Computed values

With AM05, we obtain for tetragonal Zr2MnAg in P4/mmm, No. 123 (at 7.5 GPa) a calculated energy gap of 0.00 eV. Calculations on tetragonal Na2H4InO4Br in P4/nmm, No. 129 with PBEsol yield a calculated smallest valence-to-conduction band gap at the same k-point of 3.330 eV.